TiTaCN in No. 160, (11-20)-oriented surface, 9.2 Å film by DFT (LDA) → E_vac − E_F 3.95 eV
silver(II) oxide (AgO) in No. 131, (101)-oriented surface, 8.3 Å film by DFT-PBE → E_vac − E_F 5.39 eV
FeSi-type PtGa, (001)-oriented surface, 9.9 Å film by DFT-PBE → E_vac − E_F 4.59 eV
ε-titanium hydride, (101)-oriented surface, 12.7 Å film by DFT (LDA) → E_vac − E_F 4.52 eV